Calculated properties

Formula	Space group	System	Method	Remark	Result
iron cobalt boride FeCoB	Fmmm	(110)-oriented surface, 7.1 Å thin film	r²SCAN	-	net magnetization 1.24 μB per atom
intermetallic PdAg3	P-6m2	-	GGA-PBEsol	-	DOS within ~0.2 eV of EF 0.364 states/eV per atom; ⟨vF⟩ 8.600 10⁵ m/s
α-cristobalite-like carbon dioxide	P41212	-	HSE06@PBE	-	computed bandgap energy 9.01 eV
O3-NaCoO2	R-3m	neutral O vacancy, 28-atom cell, from the pure elements	GGA-PBE	doubtful: it includes the strain energy of another functional's geometry	formation enthalpy 3.46 eV
palladium(II) selenite	P21/m	isolated sheet, layer count 2	rev-vdW-DF2	-	cleavage energy 0.41 J/m²
ordered W0.5Mo0.5SSe	Pm	-	rVV10	-	E_f -0.73 eV per atom
Laves phase CsBi2	Fd-3m	neutral Bi interstitial, 24-atom cell, Cs-rich	SevenNet-l3i5 (machine-learned potential)	doubtful	formation enthalpy 1.44 eV
(11-20) ordered CuGa0.5Al0.5O2 surface	P-3m1	7.3 Å thin film	GGA-PBE	-	computed direct band gap 0.838 eV